Calculated properties

wurtzite GaP in P63mc
functional: GGA-PBE
elastic stiffness c33: 174.0 GPa
elastic stiffness c44: 41.75 GPa
ν_VRH: 0.228
empirically estimated Vickers hardness: 7.664 GPa
longitudinal wave velocity of the polycrystalline aggregate: 5.992 km s⁻¹
polycrystalline transverse sound velocity: 3.557 km s⁻¹
lab value: GaP (F-43m): Poisson's ratio 0.305 (298 K), Knoop hardness 9.45 GPa (25 g load, varies by ±1550 MPa with indenter orientation), longitudinal speed of sound 6.32 km/s (298 K), transverse speed of sound 3.75 km/s

Mg2ZrTiO6 (magnesium zirconium titanium oxide) in P4/mmm
functional: GGA-PBE
elastic stiffness c33: 318.6 GPa
elastic stiffness c44: 53.26 GPa

Li2PbNP in P4/mmm, lattice fixed to that of Li2PbNAs
functional: GGA-PBE
elastic stiffness c33: 115.1 GPa
elastic stiffness c44: 21.68 GPa

WMoTe4 (tungsten molybdenum telluride) in P-6m2
functional: DFT-LDA
elastic stiffness c33: 53.90 GPa
elastic stiffness c44: 27.52 GPa
ν_VRH: 0.171

stishovite (silicon dioxide)
functional: GGA-PBEsol
elastic stiffness c33: 714.5 GPa
elastic stiffness c44: 238.9 GPa
ν_VRH: 0.210
longitudinal wave velocity of the polycrystalline aggregate: 11.61 km s⁻¹
polycrystalline transverse sound velocity: 7.031 km s⁻¹
Debye temperature from elastic constants: 1164 K
lab value: C33 776 GPa (stishovite (rutile structure), 298 K), C44 252 GPa (stishovite (rutile structure), 298 K), Poisson's ratio 0.217 (stishovite), longitudinal speed of sound 11.92 km/s (stishovite, 300 K), transverse speed of sound 7.16 km/s (stishovite, 300 K), Debye temperature 1217 K (stishovite, 298 K, from elastic constants, from room-temperature elastic moduli)

BaAgAs (barium silver arsenide) in P63/mmc
functional: r²SCAN
elastic stiffness c33: 70.85 GPa
elastic stiffness c44: 28.97 GPa
ν_VRH: 0.234
longitudinal wave velocity of the polycrystalline aggregate: 3.856 km s⁻¹
polycrystalline transverse sound velocity: 2.273 km s⁻¹
Debye temperature from elastic constants: 246.9 K

HfSnTe4 (hafnium tin telluride) in P-3m1
functional: rev-vdW-DF2
elastic stiffness c33: 27.70 GPa
elastic stiffness c44: 6.74 GPa
ν_VRH: 0.290

AlBNP in P3m1
functional: GGA-PBEsol
elastic stiffness c33: 392.4 GPa
elastic stiffness c44: 78.07 GPa
ν_VRH: 0.227
longitudinal wave velocity of the polycrystalline aggregate: 10.39 km s⁻¹
polycrystalline transverse sound velocity: 6.178 km s⁻¹
Debye temperature from elastic constants: 904.0 K

MoSiC2 in P3m1
functional: GGA-PBE
elastic stiffness c33: 440.2 GPa
elastic stiffness c44: 76.80 GPa
ν_VRH: 0.293
longitudinal wave velocity of the polycrystalline aggregate: 8.143 km s⁻¹
polycrystalline transverse sound velocity: 4.403 km s⁻¹
Debye temperature from elastic constants: 643.8 K

Zn2STe in R3m
functional: GGA-PBE
elastic stiffness c33: 103.2 GPa
elastic stiffness c44: 22.10 GPa
ν_VRH: 0.292
longitudinal wave velocity of the polycrystalline aggregate: 4.226 km s⁻¹
polycrystalline transverse sound velocity: 2.291 km s⁻¹
Debye temperature from elastic constants: 260.5 K

MoSeTe in P-6m2
functional: rev-vdW-DF2
elastic stiffness c33: 49.66 GPa
elastic stiffness c44: 18.76 GPa

wurtzite boron monoarsenide in P63mc
functional: GGA-PBEsol
elastic stiffness c33: 375.4 GPa
elastic stiffness c44: 107.1 GPa